DFT results

An O atom (bonded to 2 In and 1 Ga; 3.32 Å from the defect) at an O vacancy (charge +2; the missing O was bonded to 1 In and 2 Ga; nearest metals Ga at 1.9 Å, Ga at 2.0 Å, In at 2.4 Å, Ga at 3.3 Å and Ga at 3.5 Å) in amorphous InGaZnO4 of low density (4.75 g/cm³) was studied in HSE06 on r²SCAN geometries (remark: such values missed their lab check; a learned potential made the glass), where its quadrupole coupling C_Q of ¹⁷O equals 4.70 MHz.